Formula; Symmetry; Functional; Result
double perovskite Ba2ScSbO6; -; DD-RSH-CAM with spin-orbit coupling; calculated lowest direct band-to-band transition energy minus band gap in DD-RSH-CAM 0.01 eV
CaBi4Te7; P-3m1; optB86b-vdW; ΔHf -0.46 eV/atom